Simulation summary

Compound & Symmetry & Theory & Remark & Formation energy referenced to the Cm phases of HfZrTiTe6 and HfZrTiSe6 [meV atom⁻¹] \\
\hline
HfZrTiTe3Se3 & Cm & LDA & doubtful: it includes the strain energy of another functional's geometry & 1.580 \\